Computed values

crystal & system & method & remark & result \\
\hline
isolated neutral Se–Sr diatomic system & state: lowest found, ratio: interaction energy / unscreened nuclear repulsion energy & scalar-relativistic r2SCAN & not checked against measurements & interatomic screening function at 0.7 Å separation 0.0241; interatomic screening function at 0.8 Å separation 0.0168; interatomic screening function at 0.9 Å separation 0.0122; interatomic screening function at 1 Å separation 0.00906; interatomic screening function at 1.1 Å separation 0.00670; interatomic screening function at 1.2 Å separation 0.00491 \\
interstitial O in amorphous Ga-Zn oxide (Ga:Zn = 5:1) & charge 0, as a peroxide ion, with O bonded to Ga at 1.88 Å, Zn at 2.33 Å, and O bonded to Ga at 1.96 Å, Zn at 2.05 Å & r2SCAN meta-GGA & a learned potential made the glass & O–O bond length 1.486 angstrom; highest harmonic vibrational frequency of the defect atoms (host fixed) 893 cm^-1; average partial charge of that oxygen from Bader analysis -0.72 e \\